{"compound": "FeNiAs2", "space_group": "P21/m", "method": "DFT (r2SCAN)", "largest atomic moment [μB]": 2.18, "magnetisation [T]": 0.00, "size of the spin polarisation at Fermi level [%]": 0.00, "lead of parallel spins over the best other order [meV per magnetic atom]": -44}
{"compound": "CsWN2", "space_group": "Fd-3m", "method": "DFT (r2SCAN)", "magnetic moment [μB/atom]": 0.00}
{"compound": "HfTi3O5", "space_group": "Cc", "method": "r²SCAN+U", "magnetic moment [μB/atom]": 0.00}
{"compound": "TaVFe4", "space_group": "F-43m", "method": "DFT (r2SCAN)", "bulk modulus [GPa]": 154}